Calculated properties

* Y3CTe (space group Cmcm, #63), (100) facet, 7.6 Å film: DFT (r2SCAN) average nearest-neighbor distance 2.499 Å, slab thickness between the outermost nuclei 5.943 Å, smallest interatomic separation 2.268 Å
* Sr3CuSn3 (space group P-1, #2), neutral hydrogen at an interstitial site, 28-atom cell: HSEsol density of states N(E) averaged over approximately EF ± 0.4 eV 0.300 states/eV per atom
* AlB2-type BaGa2 (space group P6/mmm, #191), (11-20) facet, 17.5 Å film: TM computed electronic band gap 0.00 eV
* 2H-NbSe2 (space group P6_3/mmc, #194), hafnium incorporated on the niobium sublattice, 1 in 8: GFN1-xTB (tight binding) (remark: doubtful: it relaxed to a cell whose proportions differ from the given one's by over 8%) density of states N(E) averaged over approximately EF ± 0.4 eV 1.012 states/eV per atom
* Y2CoPdC (space group P4/mmm), Cd substituting for Pd, 1 in 6: DFT (r2SCAN) density of states N(E) averaged over approximately EF ± 0.4 eV 0.452 states/eV per atom
* Ni3In (space group Pm-3m, #221), beryllium incorporated on the nickel sublattice, 1 in 24: r²SCAN+rVV10 density of states N(E) averaged over approximately EF ± 0.4 eV 0.744 states/eV per atom, spin polarization near the Fermi level -44.37 %, M_tot per cell 5.563 μB, maximum site-projected spin moment 0.388 μB
* TiCu9 (space group C2/m): DFT-LDA (remark: doubtful: it includes the strain energy of another functional's geometry) formation energy -0.01 eV atom⁻¹
* RbCrI3 (space group C2/m, #12), (100) facet, 13.6 Å film: hybrid DFT (HSE06) maximum site-projected spin moment 3.832 μB
* MnGa2O4 (space group C2/m, #12), (110) facet, 8.6 Å film: DFT-LDA (remark: not the ground state) maximum site-projected spin moment 4.738 μB
* In3Se2 (space group Fdd2), neutral In-on-Se antisite, 30-atom cell, In-rich: DFT (PBEsol) formation enthalpy 0.59 eV
* MnFe2Pd3Ni3 (space group R32, #155): AM05 net magnetic moment μ 1.37 μ_B/atom
* Ti2TaZn6 (space group P6/mmm, #191), magnesium incorporated on the zinc sublattice, 1 in 18: DFT (PBEsol) ΔE_sub 0.96 eV
* V4GeSiN2 (space group P-6m2, #187), (11-20) facet, 7.3 Å film: DFT-LDA (remark: doubtful: it includes the strain energy of another functional's geometry) surface formation energy 2.43 J m-2
* ordered PdSe0.5S1.5 (space group Pc, #7): DFT-LDA computed ε(lowest unoccupied) − ε(highest occupied) 0.000 eV
* HfSnS4, phosphorus incorporated on the sulfur sublattice (next to 1 Hf and 2 Sn) in a sheet, 12.5% P: GW (G0W0 from r²SCAN) computed largest energy gap near the Fermi level 1.840 eV, computed ε(lowest unoccupied) − ε(highest occupied) 1.840 eV
* YPd4Ga8 (space group C2/m, #12), neutral vacant palladium site, 26-atom cell, from the pure elements: DFT (r2SCAN) formation enthalpy 1.29 eV
* LaCdInGaAl4 (space group P4mm, #99): hybrid DFT (HSE06) density of states N(E) averaged over approximately EF ± 0.4 eV 0.283 states/eV per atom
* In3As2Sb (space group P-3m1, #164), neutral antimony-on-arsenic antisite defect, 24-atom cell, from the pure elements: hybrid DFT (HSE06) (remark: doubtful: it includes the strain energy of another functional's geometry) formation enthalpy 0.44 eV
* La6Sc3CoPt5 (space group Pm, #6), middle pair: hybrid DFT (HSE06) (remark: doubtful: it includes the strain energy of another functional's geometry) pair association energy (negative favors association) -0.119 eV
* NaBa3Ru2O9 (space group P-3m1, #164): rMS-RPBEl density of states N(E) averaged over approximately EF ± 0.4 eV 0.629 states/eV per atom
* Zr2Mo3Si4 (space group P2_1/c, #14), (010) facet, 13.4 Å film: AM05 density of states N(E) averaged over approximately EF ± 0.2 eV 0.609 states/eV per atom
* BaMgAu (space group P-6m2, #187), lanthanum incorporated on the barium sublattice, 1 in 8: r²SCAN+SOC (remark: doubtful) ΔE_sub 0.06 eV
* Sr2Ag3Zn4Sn (space group P-4m2, #115), neutral vacant silver site (4-fold site), 30-atom cell: HISS density of states N(E) averaged over approximately EF ± 0.4 eV 0.362 states/eV per atom
* Hf2ZrN (space group Pnna, #52), neutral zirconium interstitial, 32-atom cell: DFT (PBEsol) density of states N(E) averaged over approximately EF ± 0.4 eV 0.640 states/eV per atom